Stillinger-Weber (force field) predicts that ordered ZnS₀.₆Se₀.₄ (R3m) has a cell volume per atom of 21.0 Å3/atom.